[PBEsol] PtCu3Al8 (space group C222), -0.75% biaxial strain in the (001) plane: volume = 14.8 Å³/atom
[HSE06] HgBi2 (space group No. 69): calculated bandgap energy = 0.00 eV